{"compound": "SrYAuSe3", "space_group": "P21/m, monoclinic", "method": "hybrid DFT (HSE06)", "Se–neighbour distance averaged over the 5 closest atoms [Å]": 2.938}